compound & space group & theory & remark & ΔE_f [eV atom⁻¹] \\
\hline
La5IrGa2 intermetallic & No. 55 & r2SCAN+SOC & doubtful: it includes the strain energy of another functional's geometry & -0.6 \\